DFT results

| compound | symmetry | system | functional | result |
|---|---|---|---|---|
| WMnBaO6 | P312 | - | r²SCAN | incompressibility 104 GPa |
| YAgSSe | P21 | - | optB88-vdW | hole conductivity effective mass (directional harmonic mean) 0.564 m0 |
| C13H16Ru | P212121 | at 2 GPa | r²SCAN | effective mass of electrons 3.44 m0 |
| Cu2CaSe2 | P-3m1 | - | GGA-PBEsol | stiffness matrix element C44 -1.64 GPa |